Computed values

formula  symmetry  case  method  surface energy [J/m²]
Ti6Ni7  R-3m  (10-11) surface, 12.1 Å film  PET-OMat-S (machine-learned potential)  2.24